r²SCAN+rVV10 run on polar orthorhombic (Pca21) HfO2 with Lu on 6.25% of the cation sites and compensating vacancies on 1.56% of the O sites, (001) film at +2% biaxial strain, one quasi-random Hf30Lu2O63 cell, single domain, axis 1 the long one and 3 along the polarization as counted from fluorite (remark: not checked against measurements) finished: C11 = 273 GPa, C22 = 373 GPa, C33 = 361 GPa, C23 = 111 GPa, C13 = 78 GPa, C12 = 86 GPa
HSE06 hybrid DFT run on polar orthorhombic (Pca21) ZrO2 with Mg on 6.25% of the cation sites and Nb on 12.5% of the cation sites, stress-free, one quasi-random Zr26Nb4Mg2O64 cell, single domain, axis 1 the long one and 3 along the polarization as counted from fluorite (remark: not checked against measurements) finished: C11 = 276 GPa, C22 = 377 GPa, C33 = 376 GPa, C23 = 118 GPa, C13 = 68 GPa, C12 = 102 GPa